## WC-type BRu, Ni_Ru, 1 in 18
r2SCAN+rVV10 results
density of states within about 0.4 eV of the Fermi energy: 0.325 states/eV per atom

## V16CdIr15 in I4/mmm
TM results
density of states within about 0.4 eV of the Fermi energy: 0.932 states/eV per atom

## MnFeCo2Ni4 in C2/m, Re substituting for Mn, 1 in 4
BEEF-vdW results
density of states within about 0.4 eV of the Fermi energy: 0.979 states/eV per atom
spin polarization near the Fermi level: -21.08 %
total spin moment per cell: 38.84 μB
maximum local spin moment: 3.071 μB

## MoNbS2Se2 in #6
r2SCAN+D3(BJ) results
density of states within about 0.4 eV of the Fermi energy: 0.346 states/eV per atom

## AuPt2Zn7 in #156, Ni_Pt (8-fold site), 1 in 6
HISS results
density of states within about 0.4 eV of the Fermi energy: 0.254 states/eV per atom

## La6P2RhS3 in #12, neutral V_La (next to 2 P, 1 Rh and 3 S), 36-atom cell
r²SCAN results
density of states within about 0.4 eV of the Fermi energy: 0.436 states/eV per atom

## GeLa2Ni2Si in #99, Zn_Si, 1 in 4
GGA-PBEsol results
density of states within about 0.4 eV of the Fermi energy: 0.804 states/eV per atom

## Cu3Ge4InSr2 in #115, Hg_In, 1 in 4
r²SCAN results
density of states within about 0.4 eV of the Fermi energy: 0.317 states/eV per atom